Simulation summary

vdW-DF2 gives a (010)-oriented surface of orthorhombic CoNbGe (space group Pnma, no. 62) (7.4 Å thin film) (remark: doubtful: it includes the strain energy of another functional's geometry) an E_surf of 1.8 J/m^2.